At the r2SCAN level, W3Cr2 (P4/mmm) shows a density of states within about 0.2 eV of the Fermi level of 0.496 states/eV per atom.

According to LDA, NbPt3 (Pm-3m) (+1.5% uniaxial strain along [001]) has a density of states within about 0.2 eV of the Fermi level of 1.372 states/eV per atom and a mean Fermi velocity of 2.485 10⁵ m/s.

At the HSE06+BSE level, tetragonal La2AsPO8 (I-4, no. 82) (+2% uniaxial strain along [100], other dimensions held) (remark: doubtful) shows a binding energy of the lowest direct exciton of 1.023 eV, an energy of the lowest bright exciton of 5.465 eV and a refractive index at 589 nm with excitons of 1.928.

According to HISS, monoclinic V2NiSe6 (C2/m, no. 12) (on the lattice of NiNb2Se6) has a density of states within about 0.2 eV of the Fermi level of 0.080 states/eV per atom.